When an F atom (in F3S; bonded to S) of reacted SF4 (split into F3S (on Hf and O) and F (on Hf)) on clean monoclinic HfO2(-111) surface (coverage = 0.76/nm2) is calculated with HSE06 ΔSCF on r2SCAN+rVV10 geometries (remark: not checked against measurements; other products may be lower), the F 1s core-level shift vs. the mean of the 4 F atoms bonded to S in gas-phase SF4 is -1.14 eV.

When an F atom (in C5H2F5O2; bonded to C, and to Al of the surface) of reacted hexafluoroacetylacetone (enol) (split into C5H2F5O2 (on Al and N) and F (on Al)) on pristine AlN (10-10) facet (coverage = 1.08/nm2) is calculated with PBEsol ΔSCF on r2SCAN+rVV10 geometries (remark: not checked against measurements; other products may be lower), the core-level F 1s binding-energy shift relative to F bonded to C in gaseous Hhfac, a mean over 3 such atoms is -1.47 eV.